PET-OMat-S (machine-learned potential) gives the (0001) facet of AuLi2P in P63/mmc, #194 (11.7-Å-thick slab) an E_surf of 0.4 J/m2.